Calculated properties

The Pb<sub>Hg</sub> defect in Cd<sub>2</sub>HgTe<sub>3</sub> (Cc) (substitution level 1/6) was studied in rev-vdW-DF2 (remark: doubtful: it includes the strain energy of another functional's geometry), where its substitution energy equals -0.03 eV.
The Si<sub>S</sub> defect (3-fold site) in chalcostibite CuSbS<sub>2</sub> (Pnma) (substitution level 1/16) was studied in LDA (remark: doubtful: it includes the strain energy of another functional's geometry), where its substitution energy equals 2.24 eV.
The Ir<sub>Ca</sub> defect in powellite (CaMoO<sub>4</sub>) (substitution level 1/8) was studied in LDA (remark: doubtful: it includes the strain energy of another functional's geometry), where its substitution energy equals 11.16 eV.
Within HSE06+D3(BJ), the Zr<sub>Ga</sub> defect (site 1 of 2) in gamma-GaSe (R3m) (substitution level 1/14) (remark: doubtful: it includes the strain energy of another functional's geometry) is found to have a substitution energy of 0.99 eV.
Within PBEsol, Se substituting for Te in Zr6CuTe2 (P31m) (1 in 12) is found to have a substitution energy of -0.50 eV.
The Sn<sub>As</sub> defect (site 1 of 7) in InAl<sub>7</sub>As<sub>7</sub>Sb (Cm) (substitution level 1/21) was studied in HSE06 (remark: doubtful: it includes the strain energy of another functional's geometry), where its substitution energy equals 2.83 eV.
Ta substituting for Ti (15-fold site) in Ti3Pt2Si3 (Cmcm) (1 in 18) was studied in r²SCAN+SOC (remark: doubtful: it includes the strain energy of another functional's geometry), where its substitution energy equals 0.59 eV.
Within MACE-MPA-0 (machine-learned potential), the Pd<sub>Pt</sub> defect in Ru<sub>2</sub>PtCuAl<sub>2</sub> (P4/mmm) (substitution level 1/4) is found to have a substitution energy of 0.13 eV.
The Al<sub>B</sub> defect (site 2 of 2) in InGa<sub>2</sub>B<sub>2</sub>As<sub>5</sub> (R3m) (substitution level 1/8) was studied in SOGGA (remark: doubtful: it includes the strain energy of another functional's geometry), where its substitution energy equals -1.72 eV.
The Ag<sub>Ca</sub> defect in rock-salt CaO (Fm-3m) (substitution level 1/27) was studied in MACE-MPA-0+D3(BJ) (machine-learned potential), where its substitution energy equals 5.81 eV.
The Ca<sub>Ba</sub> defect (site 1 of 2) in Ba<sub>3</sub>Hf<sub>2</sub>InO<sub>9</sub> (P-3m1) (substitution level 1/6) was studied in PBEsol, where its substitution energy equals 0.53 eV.
Within PET-MAD-S 1.6 (machine-learned potential), the Cl<sub>Se</sub> defect (next to 3 Cd and 1 Hg) in Cd<sub>4</sub>Hg<sub>3</sub>S<sub>5</sub>Se<sub>2</sub> (Cm) (substitution level 1/6) is found to have a substitution energy of -0.62 eV.
The Sr<sub>Rb</sub> defect in Rb<sub>2</sub>LiInF<sub>6</sub> (Fm-3m) (substitution level 1/8) was studied in PBEsol, where its substitution energy equals -0.40 eV.
Within rVV10, P substituting for Te (site 3 of 4) in BiTe2 (C2/m) (1 in 24) (remark: doubtful) is found to have a substitution energy of 0.82 eV.
Within PBEsol, Ru substituting for Ir in Ir2CuZn5 (I4/mmm) (1 in 8) is found to have a substitution energy of 0.26 eV.
A vanadium-on-Y substitution in YB<sub>4</sub> (P4/mbm) (substitution level 1/8) was studied in PET-OMat-S (machine-learned potential), where its substitution energy equals 3.92 eV.
Al substituting for Ga in In2GaAs2Sb (P-3m1) (1 in 4) was studied in r²SCAN, where its substitution energy equals -0.40 eV.
Within PBEsol, the Ga<sub>In</sub> defect in Zr<sub>6</sub>AgIn (Pm-3) (substitution level 1/4) is found to have a substitution energy of -0.34 eV.
Within MACE-MPA-0 (machine-learned potential), the In<sub>Hg</sub> defect in Cd<sub>3</sub>HgS<sub>3</sub>Se (Cm) (substitution level 1/4) is found to have a substitution energy of -0.70 eV.
The Ca<sub>Sc</sub> defect in rock-salt ScN (Fm-3m) (substitution level 1/27) was studied in PET-OMat-S (machine-learned potential), where its substitution energy equals 3.18 eV.
The Pd<sub>Li</sub> defect in LiBa<sub>2</sub>AgP<sub>2</sub> (P-6m2) (substitution level 1/4) was studied in HSE06, where its substitution energy equals 0.48 eV.
Within PBEsol, W substituting for Ta (site 1 of 3) in Ta3Nb5C4 (P3m1) (1 in 12) is found to have a substitution energy of 0.74 eV.
Se substituting for Bi (site 2 of 2) in rhombohedral BaBiO3 (R-3) (1 in 6) was studied in PET-MAD-S 1.6 (machine-learned potential), where its substitution energy equals 1.09 eV.
Within r²SCAN+rVV10, the Cr<sub>Ru</sub> defect in FeSi-type RuSi (P2<sub>1</sub>3) (substitution level 1/16) is found to have a substitution energy of 0.84 eV.